{"compound": "Na3HF2", "space_group": "C2/m", "system": "(001) surface, 19.0 Å thick", "method": "HSE06@PBE", "ionisation energy [eV]": 5.4}
{"compound": "KO4I", "space_group": "I41/a", "system": "(001) surface, 6.5 Å film", "method": "DFT-LDA", "ionisation energy [eV]": 7.8}
{"compound": "Li2PdH4", "space_group": "I4/mmm", "system": "(101) surface, 3.7 Å thick", "method": "HSE06 hybrid DFT", "ionisation energy [eV]": 6.2}
{"compound": "MgSnO3 (magnesium metastannate)", "system": "film with its surfaces parallel to the (0001) planes, ~10 Å thick", "method": "DFT (PBE)", "ionisation energy [eV]": 6.1}
{"compound": "NaLaO2 (sodium lanthanum oxide)", "space_group": "R-3m", "system": "(11-20) surface, 5.5 Å thick", "method": "PBE+D3", "ionisation energy [eV]": 3.0}
{"compound": "thortveitite-type Cd2As2O7", "space_group": "C2/m", "system": "(110) surface, 16.4 Å film", "method": "DFT (PBE)", "ionisation energy [eV]": 7.0}
{"compound": "ordered GaAs0.4Sb0.6", "system": "film with its surfaces parallel to the (100) planes, approx. thickness: 8 Å, orientation: {110} (parent cubic basis)", "method": "DFT (PBEsol)", "ionisation energy [eV]": 4.7}
{"compound": "ordered Hf0.5Zr0.5O2", "space_group": "P2_1/m", "system": "(010) surface, 7.2 Å thick", "method": "DFT (PBEsol)", "ionisation energy [eV]": 6.0}
{"compound": "ordered PbZr0.5Ti0.5O3", "space_group": "Amm2", "system": "(010) surface, 8.0 Å thick", "method": "DFT-LDA", "ionisation energy [eV]": 5.5}
{"compound": "1T-platinum disulphide", "space_group": "P-3m1", "system": "isolated sheet, 3 layers thick", "method": "rev-vdW-DF2", "ionisation energy [eV]": 5.8}
{"compound": "AlBN2", "space_group": "P3m1", "system": "(11-20) surface, 7.2 Å thick", "method": "PW91", "ionisation energy [eV]": 5.0}
{"compound": "ordered HfSe0.5S1.5", "system": "isolated sheet", "method": "HSE06 hybrid DFT", "ionisation energy [eV]": 6.7}
{"compound": "Sr2ZrSnO6", "space_group": "P4/mbm", "system": "(100) surface, 11.6 Å thick", "method": "rev-vdW-DF2", "ionisation energy [eV]": 6.2}
{"compound": "CuPt-type GaAs0.5Sb0.5", "system": "(11-20) surface, 10.6 Å thick", "method": "DFT (PBE)", "ionisation energy [eV]": 4.7}
{"compound": "ordered Si0.5Ge0.5", "space_group": "Pmma", "system": "(001) surface, slab thickness 22.0 Å, H-passivated", "method": "MS2", "ionisation energy [eV]": 4.8}
{"compound": "ordered Sc0.5Al0.5N", "space_group": "R-3m", "system": "(11-20) surface, 9.2 Å thick", "method": "SCAN", "ionisation energy [eV]": 3.9}
{"compound": "B2NP", "space_group": "P3m1", "system": "(11-20) surface, 5.8 Å thick", "method": "DFT-LDA", "ionisation energy [eV]": 5.5}
{"compound": "ZnSiN2 (zinc silicon nitride)", "space_group": "R3m", "system": "(11-20) surface, 9.3 Å thick", "method": "PBE+D3(BJ)", "ionisation energy [eV]": 5.4}
{"compound": "MgFeClI2Br", "system": "isolated sheet", "method": "LAK", "remark": "doubtful", "ionisation energy [eV]": 5.4}
{"compound": "B1 strontium monoxide", "system": "(110) surface, 9.0 Å thick", "method": "DFT (PBE)", "ionisation energy [eV]": 3.0}
{"compound": "Na2CdCl4", "space_group": "Pbam", "system": "(010) surface, 5.9 Å film", "method": "HSE06@PBE", "ionisation energy [eV]": 8.0}
{"compound": "PbSnTe2", "space_group": "R-3m", "system": "(11-20) surface, 4.6 Å thick", "method": "HSE06 hybrid DFT", "ionisation energy [eV]": 4.9}
{"compound": "BAl2As2Sb", "space_group": "Imm2", "system": "(100) surface, 7.8 Å thick", "method": "DFT-LDA", "ionisation energy [eV]": 5.3}
{"compound": "BN", "space_group": "F-43m", "system": "(110) surface, 6.4 Å film", "method": "DFT (PBEsol)", "ionisation energy [eV]": 6.6}
{"compound": "clinopyroxene magnesium metagermanate", "system": "(001) surface, 10.2 Å thick", "method": "DFT (PBE)", "ionisation energy [eV]": 6.2}
{"compound": "ordered InP0.6As0.4", "space_group": "I-4m2", "system": "(100) surface, 4.2 Å thick", "method": "DFT (PBEsol)", "ionisation energy [eV]": 5.2}
{"compound": "tetragonal tin(II) oxide", "system": "isolated sheet, 1 monolayer", "method": "vdW-DF-cx", "ionisation energy [eV]": 5.2, "experiment": "SnO (P4/nmm): ionisation energy = 4.65 eV (film, p-type, measured in air, photoelectron spectroscopy in air)"}
{"compound": "ordered AlP0.6As0.4", "space_group": "R3m", "system": "(11-20) surface, 5.9 Å thick", "method": "HSEsol", "remark": "doubtful: the step to a band edge, which was taken from another method's bands, may not hold here", "ionisation energy [eV]": 5.9}
{"compound": "PtPdS4", "system": "isolated sheet", "method": "DFT (PBE)", "ionisation energy [eV]": 6.3}
{"compound": "tetragonal silver gallium disulfide", "system": "(110) surface, 4.0 Å thick", "method": "DFT-LDA", "ionisation energy [eV]": 6.5}
{"compound": "PbSnBr4", "system": "sheet", "method": "DFT (PBE)", "ionisation energy [eV]": 6.5}
{"compound": "CdI2-type platinum(IV) selenide", "system": "isolated sheet, 2 layers thick", "method": "DFT (PBE)", "ionisation energy [eV]": 4.7}